Simulation summary

According to DD-RSH-CAM, a Li substitutional on Al in Al4Sb3As (P-43m) (alloy with ordered site occupancies) has a shortest Li–As bond length, q = 0 of 2.39 Å, an off-center displacement of Li (charge state 0) of 0.28 Å, a shortest Li–As bond length, q = -1 of 2.43 Å, an off-center displacement of Li (charge state -1) of 0.23 Å, a shortest Li–As bond length, q = -2 of 2.47 Å and an off-center displacement of Li (charge state -2) of 0.14 Å. According to DD-RSH-CAM, a Li substitutional on In in indium aluminum arsenide (In3AlAs4) (P-43m) (alloy with ordered site occupancies) has a shortest Li–As bond length, q = 0 of 2.45 Å and an off-center displacement of Li (charge state 0) of 0.13 Å.